First-principles data

ScSbTe3 (Fddd) by HSE06 → net magnetic moment 0.00 μB per atom